Simulation summary

Ca₅In₂O₆ [R-3m] by r2SCAN => computed bandgap energy 0.96 eV
Li13Zn11N12 [P1] by r2SCAN => bulk modulus 123 GPa